DFT results

| Compound | Case | Theory | Nearest Cu neighbor distance of the Mg solute [Å] | Bader partial charge of the Mg impurity atom [e] | Voronoi atomic volume of segregated Mg [Å3] |
|---|---|---|---|---|---|
| Mg at the Σ7 (111) twist grain boundary in fcc Cu | most stable site, one solute atom per 1.16 nm² | DFT-r2SCAN | 2.40 | 1.59 | 13.1 |